First-principles data

* Ru2GeAs (space group Pmc21): r2SCAN enthalpy of formation -0.29 eV/atom
* Ce2NiSe4 (space group P2_1/m): r2SCAN enthalpy of formation -1.63 eV/atom
* CuInBr4 (space group P-42c): r²SCAN+rVV10 enthalpy of formation -0.74 eV/atom
* Ca6PtP2 (space group P-62m): r²SCAN+rVV10 enthalpy of formation -0.96 eV/atom
* La2Cu2Ga3 (space group Cmcm): r2SCAN enthalpy of formation -0.49 eV/atom
* Fr2AgAmBr6 (space group Fm-3m): r²SCAN+rVV10 enthalpy of formation -1.67 eV/atom
* La5ScMg6 (space group Cmmm): r2SCAN enthalpy of formation -0.09 eV/atom
* Co3Ir (space group I4/mmm): r2SCAN enthalpy of formation 0.03 eV/atom
* Er3Pd7P4 (space group C2/m): r2SCAN enthalpy of formation -1.08 eV/atom
* B2 YIn (space group Pm-3m): r2SCAN enthalpy of formation -0.60 eV/atom
* Sr2Ca2CoFe3O12 (space group Pm): r²SCAN+U enthalpy of formation -2.13 eV/atom
* U2ScB6C3 (space group P6/mmm): r2SCAN enthalpy of formation -0.59 eV/atom
* SnS2 (space group R-3m): r²SCAN+rVV10 enthalpy of formation -0.50 eV/atom; vs experiment: SnS2 (P-3m1): formation enthalpy -40 kcal/mol (298 K)
* Rb3Np2O5F2 (space group I4/mmm): r2SCAN enthalpy of formation -3.08 eV/atom
* Ti7W6O30 (space group P1): r²SCAN+U enthalpy of formation -2.65 eV/atom
* LaScGe2 (space group Pnma): r2SCAN enthalpy of formation -0.86 eV/atom